DFT results

sodium copper titanium oxide (Na₅Cu₃Ti₄O₁₂) [C2/m], window: 50 140; r2SCAN+U; integrated intensity of the strongest infrared band in the 50–140 cm⁻¹ region: 14 km/mol per formula unit; volume-normalized sum of IR mode intensities from 50 to 140 cm⁻¹: 0.13 km/mol per Å³; strength of the most intense infrared absorption line from 50 to 140 cm⁻¹, normalised to the whole-spectrum total: 0.00 %; highest zone-centre vibrational wavenumber excluding the longitudinal-optical (LO) shift: 748 cm⁻¹